Simulation summary

a (V_O + 2H) defect near the interface of SiO2 on the polar surfaces of GaN (1.4 Å into amorphous SiO2 from interface 2 (N face, (000-1), of GaN)) was studied in HSE (remark: one site in one model; not checked against measurements), where its binding energy (positive if bound) relative to 2 free H atoms (charge +1 before and after) equals 5.31 eV, its binding energy (positive if bound) relative to 2 free H atoms (charge 0 before and after) equals 4.62 eV and its binding energy (positive if bound) relative to 2 free H atoms (Fermi level at the CBM of GaN) equals 4.62 eV. Within r2SCAN with a full core hole, an O atom (neighbours Ga at 1.85 Å (which has 4 O), Ga at 1.89 Å (5 O), In at 2.28 Å (6 O)) in non-crystalline In-Ga oxide of metal composition In:Ga = 1:2 (quenched structure 1, no defects, broadening of 1 eV, energy axis shifted so the ZnO peak matches experiment) (remark: such values missed their lab check; a learned potential made the glass) is found to have an onset of the O K-edge absorption (where the cross-section reaches 0.25 Mb) of 532.29 eV, a centroid of the O K-edge absorption (over 528 to 548 eV) of 538.51 eV, a peak energy of the O K-edge absorption (1st of 2 peaks) of 534.1 eV and a peak energy of the O K-edge absorption (2nd of 2 peaks) of 538.5 eV. Within r2SCAN on HSE06 geometries, C on P's site next to a vacancy of P in zinc-blende InP (space group F-43m) (charge +1, spin 1/2, about Cs symmetry, nucleus: In with 4 P at 2.55 to 2.58 Å, 4.1 Å from the atom with the most spin) (remark: this charge is never the stable one) is found to have a net spin on the atom (in its Voronoi cell) of 0.008 electrons. Sc on Hf's site next to Zr on Hf's site in monoclinic HfO2 (space group P21/c) (charge 0, spin 1/2, about C1 symmetry, nucleus: O with 3 Hf at 2.03 to 2.16 Å, 2.76 Å from the atom with the most spin) was studied in HSE, where its isotropic ¹⁷O hyperfine coupling a equals -8.54 MHz, its axial ¹⁷O hyperfine coupling b (A∥ = a + 2b) equals -9.16 MHz, its quadrupole coupling eQVzz/h of ¹⁷O equals -1.22 MHz, its field-gradient asymmetry η equals 0.54, its net spin on the atom (in its Voronoi cell) equals 0.052 electrons and its net s spin on the atom (in its PAW sphere) equals 0.001 electrons. Vacancy-mediated beryllium diffusion in HfN (space group Fm-3m, #225) (substitutional on the Hf site, paired with a Hf vacancy, chemical potentials limited by the elemental phases or spontaneous vacancy formation, competing compounds neglected) was studied in PBEsol on r2SCAN geometries (remark: the same calculation in r2SCAN missed its lab check; diffusion in real samples may be far faster), where its activation energy of diffusion with equilibrium vacancies (Hf-rich) equals 5.16 eV and its activation energy of diffusion with equilibrium vacancies (N-rich) equals 3.26 eV. cubic In2O3 (space group Ia-3) in which Mn replaces 3.12% of the In atoms (9.5×10²⁰ cm⁻³) (ordered array of neutral impurities, 6 nearest-neighbor O, pure host's r2SCAN lattice, local symmetry 2, spin-orbit coupling neglected) was studied in HSE06 on r2SCAN geometries (remark: not checked against measurements; another form is close in energy, and other methods may prefer it), where its magnetic moment per dopant equals 4 μB, its magnetic moment on Mn equals 3.84 μB and its magnetic moment on Mn's neighbors equals -0.02 μB. Sn at the (11-24)[1-100] symmetric tilt boundary in hexagonal close-packed Ru (substitutional at Ru site, 1.55 solute atoms/nm²) was studied in r²SCAN, where its shortest Sn-Ru distance equals 2.80 Å, its Bader charge of the Sn solute equals 0.53 e and its expansion normal to the boundary, relative to the clean one equals 0.08 Å. Within PBEsol on r2SCAN geometries, Li(i) diffusion in NbC (space group Fm-3m, #225) (remark: not checked against measurements; the ideal crystal is unstable in this method) is found to have a migration barrier (in all three dimensions) of 1.72 eV and a solution energy at the highest saddle (against bulk Li) of 5.61 eV. Within r2SCAN+rVV10, an N atom (bonded to 2 C and Si, and to Pd of the surface) of intact adsorbed SiMe3(NMe2) on pristine Pd(111) (adsorption density 0.95 nm⁻²) is found to have a bond length N-C of 1.48 Å, a bond length N-Si of 1.82 Å, a bond length N-Pd (to the surface) of 2.28 Å and a height above the adsorbate-free surface's top heavy atom of 2.5 Å. Within r²SCAN, an additional B atom in a-TaN (in one cell, at the highest saddle of the easiest endless path, with nearby atoms N 1.39, Ta 2.13, Ta 2.33, Ta 2.36 Å away) (remark: a learned potential made the glass; no mode is imaginary here, as the unstable one also moves the host) is found to have a vibrational frequency of B in the fixed host (lowest of three modes) of 212 cm⁻¹, a vibrational frequency of B in the fixed host (middle of three modes) of 558 cm⁻¹ and a vibrational frequency of B in the fixed host (highest of three modes) of 1093 cm⁻¹. Within optB88-vdW//rev-vdW-DF2, the reaction Ni(CH2CHCH2)(Cp)* → Ni(cyclo[CCHCHCHCH])(CH2CHCH2)* + H* on Ni/Si-terminated NiSi(111) precovered with 4.3 I per nm² (supercell area of 1.16 nm²) (remark: the same calculation in rev-vdW-DF2 missed its lab check on clean surfaces' barriers; the barrier may be too high, as the path starts above the reactants' lowest state; the layer rearranges into a higher form than its reference, and a lower one may exist; any barrier to entering the layer is left out) is found to have an energy of the transition state relative to the gas-phase reactant of -0.05 eV. Within r2SCAN+rVV10//rev-vdW-DF2, solid Ga(iPr-guan)2H (molecular solid, P21/c, 4 f.u. per primitive cell, assumed isostructural with the aluminum analogue) (remark: the same calculation in rev-vdW-DF2 missed its lab check on differences between like compounds) is found to have a static sublimation energy (no vibrations) of 137.1 kJ/mol and a sublimation enthalpy at 298 K (estimated as the static energy minus 2RT) of 132.1 kJ/mol. Within B3LYP-D4/C-PCM, the first transition state in the aqueous cleavage of the Ge-Si bond of Ge(OH)F2-SiH3 (a cluster model of SiGe) by OH⁻ (3 further explicit waters, etchant at 1 mol/L, associative path; at this point: Ge-O forms and H transfer) is found to have a Ge-Si distance (bond to the leaving group) of 2.384 Å, a magnitude of the imaginary frequency of 79 cm-1, a Ge-O distance (forming bond) of 2.402 Å and an angle between the forming bond and the bond to the leaving group of 79 degrees. Within r²SCAN, an In atom (bonded to 6 O; 3.77 Å from the defect) at an O vacancy holding two H (charge +2; as one H on metal and a hydroxyl; the missing O was bonded to 1 In and 2 Ga; nearest metals Ga at 2.0 Å, Ga at 2.1 Å, In at 2.4 Å, In at 3.0 Å and Ga at 3.7 Å) in amorphous In-Ga oxide (In:Ga = 2:1) (remark: not checked against measurements; a learned potential made the glass; without the cell's charged background, about 0.2 eV higher per unit of positive charge; with the core hole its sign may differ) is found to have an initial-state In 1s binding-energy shift (relative to its element's mean in the defect-free film) of 0.72 eV and an initial-state In 1s binding-energy shift (relative to the same atom without the defect) of 0.14 eV. The recoil ejection of O from the surface of fluorinated bixbyite In2O3(111), with 3.4 bridging F per nm² (kick along the outward normal to the O atom, which has 4 O-In bonds to the surface and lies 1.83 Å below the highest atom, 1.78 nm² cell at 0 K) was studied in HSE06 on r2SCAN geometries (remark: not checked against measurements), where its frozen-atom removal energy (to take neutral O far away with every atom frozen) equals 6.29 eV. Within r2SCAN with HSE06 band edges, bismuth at the aluminum position in YAl3N4 (space group Cm) (an ordered alloy, on the 2a site with 4 N neighbours at a mean 1.96 Å, with the pure elements as reservoirs) (remark: not checked against measurements) is found to have a formation energy with Fermi level in mid gap of 5.04 eV and a most stable charge with Fermi level in mid gap of 0.00 e. Within ωB97X-D3(BJ), the product complex of the gas-phase protolysis Nb((CH3)3CN)(N(CH3)2)3 + H2O2 → Nb((CH3)3CN)(N(CH3)2)2(OOH) + HN(CH3)2 (total electron spin 0) is found to have a Nb-N distance (bond that the reaction breaks) of 3.77 Å, a Nb-N Mayer bond order (bond that the reaction breaks) of 0.03, a H-O distance (bond that the reaction breaks) of 3.20 Å, a H-O Mayer bond order (bond that the reaction breaks) of 0.00, a Nb-O distance (bond that the reaction forms) of 1.98 Å and a Nb-O Mayer bond order (bond that the reaction forms) of 1.12. Within RPBE//r2SCAN+rVV10, the removal of one surface atom as H2O(g) on HBr-modified α-MoO3(010) (1.5 molecules/nm² adsorbed on the bare surface) (1.29 nm² supercell) (remark: not checked against measurements; an upper bound; the slab may be too thin) is found to have a removal energy (at the easiest site found, with any ligands taken from the surface) of 1.23 eV. Within r²SCAN, a complex of substitutional scandium on the aluminum site and a vacant aluminum site (ScAl–VAl) in wurtzite AlN (total magnetization (μB): 2 for q = -1, 1 for q = -2) (remark: such barriers missed their lab check, and real ones can be far lower) is found to have a Marcus capture barrier (hole capture at charge -2) of 0.83 eV. Within HSE, substitutional vanadium on the aluminum site in rhombohedral AlLaO3 (space group R-3c, #167) (total magnetization (μB): 2 for q = 0, 3 for q = -1) (remark: such values missed their lab check) is found to have an emission width at 0 K (hole capture at charge -1) of 0.55 eV. Within r²SCAN, lanthanum impurity atoms dissolved in RuSi (space group Pm-3m, #221) (element-rich limits at μi = μi(pure element) or where a vacancy formation energy reaches zero, other compounds neglected) (remark: this method missed its lab check) is found to have an equilibrium activation energy of diffusion by Si vacancies, from its most stable site (Ru-rich) of 1.51 eV and an equilibrium activation energy of diffusion by Si vacancies, from its most stable site (Si-rich) of 1.78 eV. Within HSE, N on O's site next to interstitial Li in alpha-quartz SiO2 (space group P3221) (net spin 1 μB at charge -1 and 0 μB at charge -2, in a metastable form at charge -2) (remark: one charge is never the lowest (negative U); the pair isn't bound at some charges; from an extrapolated curve; such values missed their lab check) is found to have a relaxation energy (charge -2, from the geometry of charge -1) of 2.14 eV and a Huang Rhys factor (charge -2, from the geometry of charge -1) of 45. Within r2SCAN+rVV10, the band of the rock of CH3 bonded to N (the 2nd highest in wavenumber of 3 such; one mode per cell) at the reacting site after the step SiMe3(NMe2) → SiMe3* + NMe2* on clean GaN(10-10) slab (1.0 nm² surface cell) (remark: not checked against measurements; the product may have lower forms) is found to have an infrared intensity (per cell, field normal to the surface) of 0.0 km/mol. Within B2GP-PLYP-D3(BJ)//ωB97X-D3(BJ), the gas-phase dissociation CoFCl(tmeda) → CoFCl + tmeda (tmeda: tetramethylethylenediamine) (remark: not checked against measurements) is found to have a bond dissociation energy at 0 K of 2.41 eV. A complex of substitutional yttrium on the zirconium site and a vacant oxygen site (YZr–VO) in ordered Hf0.5Zr0.5O2 (space group Pc, #7) (O site, 1 Hf + 2 Zr neighbours at a mean 2.11 Å, net moment 0 μB at charge -1 and 1 μB at charge -2, metastable form at charge -1) was studied in HSE (remark: one charge is never the lowest (negative U); the pair isn't bound at some charges; such energies were too low in their lab check), where its vertical photoionization energy (electron release from charge -2) equals 1.19 eV. Within PBEsol on r2SCAN geometries, W-site Ti in amorphous W50Si20N30 (mean value over the sites sampled) (remark: not checked against measurements; a learned potential made the glass; some hops don't start from their lowest state; sites were chosen for an easy hop of the host's atom) is found to have a binding energy to a neighbouring W vacancy (positive if they attract) of 0.19 eV and an activation energy of the vacancy hop relative to W's own (barrier difference less binding) of -0.68 eV. Within PBE0-D3(BJ)//ωB97X-D3(BJ), the entrance-channel complex of the gas-phase IrCl3 + SiCl3 → IrCl2 + SiCl4 abstraction (S = 3/2) (remark: not checked against measurements; strong spin-orbit coupling is left out) is found to have an enthalpy at 298 K relative to the separated reactants of -201.1 kJ/mol. Within harmonic transition-state theory on rev-vdW-DF2, the reaction RuH2(PF3)4* → RuH(PF3)4* + H* on Al-terminated RuAl(100) precovered with 2.5 CH3 per nm² (supercell area of 1.61 nm²) (remark: this method missed its lab check on clean surfaces' barriers; an adsorbed state may be short-lived; only an estimate, as no saddle converged; may be too fast, as any rise to the separated fragments isn't counted) is found to have a log10 of the forward rate constant in s⁻¹ (200 °C) of 12.3, a log10 of the forward rate constant in s⁻¹ (300 °C) of 12.4 and a log10 of the forward rate constant in s⁻¹ (400 °C) of 12.4. A Zn atom (bonded to 4 O; 2.55 Å from the defect) at an O vacancy (charge +2; the missing O was bonded to 1 Ga and 2 Zn; nearest metals Zn at 2.4 Å, Zn at 2.5 Å, Ga at 3.0 Å, Zn at 3.1 Å and Ga at 3.3 Å) in amorphous In-Ga-Zn-O (In:Ga:Zn = 1:1:2) was studied in LAK on r2SCAN geometries (remark: such values missed their lab check; a learned potential made the glass), where its quadrupole coupling C_Q of ⁶⁷Zn equals 45.8 MHz. Within r²SCAN, Re (space group P63/mmc) (in shear on (0001) along [1-100], other stresses relaxed) (remark: in r2SCAN the structure is unstable, or nearly so, even before it's strained) is found to have a distance between the Re-Re neighbours that the load stretches most (at 0% shear strain) of 2.740 Å, a distance between the Re-Re neighbours that the load stretches most (at 1.4% shear strain) of 2.759 Å, a distance between the Re-Re neighbours that the load stretches most (at 3.5% shear strain) of 2.788 Å, a distance between the Re-Re neighbours that the load stretches most (at 5.2% shear strain) of 2.873 Å, a distance between the Re-Re neighbours that the load stretches most (at 6.1% shear strain) of 2.902 Å and a distance between the Re-Re neighbours that the load stretches most (at 7% shear strain) of 2.930 Å. Σ3 (111)[1-10] symmetric tilt grain boundary of CsCl-structured NiAl with substitutional Zn on Ni sites (boundary loaded with 3.52 solute atoms per nm²) was studied in PBEsol + Landauer transport (remark: the same calculation in r2SCAN missed its lab check on pure metals' clean boundaries; may not be converged), where its specific resistance added to the clean boundary's equals 0.108 fΩ m², its specific resistance equals 0.787 fΩ m², its mean electron reflection probability equals 46.0 % and its Landauer conductance per area equals 0.5850 ×10¹⁵ S/m². An O atom (bonded to 1 In, 1 Ga and 1 Zn; to 2 In, 1 Ga and 1 Zn without the defect; 2.78 Å from the defect) at an O vacancy holding one H (charge +1; as H on metal; the missing O was bonded to 1 In, 1 Ga and 1 Zn; nearest metals Zn at 1.8 Å, In at 2.0 Å, Ga at 2.5 Å, Ga at 3.3 Å and In at 3.7 Å) in amorphous InGaZnO4 cooled from the melt at 3 K/ps was studied in LAK on r2SCAN geometries (remark: such values missed their lab check; a learned potential made the glass), where its quadrupole coupling C_Q of ¹⁷O equals 4.22 MHz.